| formula | space group | case | theory | remark | result |
|---|---|---|---|---|---|
| Pt$_{4}$La$_{2}$GeSi$_{3}$ | No. 115 | neutral vacant Si site (5-fold site), vs. pure elements, 30 atoms/cell | PET-OMAD-S (machine-learned potential) | - | E$_{form}$ 2.36 eV |
| InAgSe$_{2}$ | No. 166 | Zn-on-In substitution, 14.3% Zn-doped | BEEF-vdW | - | density of states within about 0.4 eV of the Fermi energy 0.393 states/eV per atom |
| Pd$_{7}$Rh | No. 225 | - | r2SCAN | - | unit-cell parameter a 7.786 Å |
| ZnIrSrO$_{5}$ | No. 15 | Cu-on-Zn substitution, site fraction 1/4 | BEEF-vdW | doubtful: it includes the strain energy of another functional's geometry | substitutional energy 1.71 eV |
| La$_{4}$CSe$_{3}$(110) surface | No. 13 | 10.7 Å thin film | BLYP | doubtful: it includes the strain energy of another functional's geometry | surface energy per unit area 0.60 J m-2 |
| Zn$_{7}$CuBa$_{2}$ | No. 115 | Ga-on-Zn substitution (site 2 of 5), 14.3% Ga-doped | LDA | - | density of states within about 0.4 eV of the Fermi energy 0.566 states/eV per atom |
| Pt$_{4}$Ta$_{4}$SiGe$_{3}$ | No. 6 | - | optPBE-vdW | doubtful: it includes the strain energy of another functional's geometry | formation energy per atom -0.41 eV per atom |
| InZn$_{2}$Au$_{2}$(100) surface | No. 127 | 11.7 Å thin film | r2SCAN+SOC | - | surface energy per unit area 0.76 J m-2 |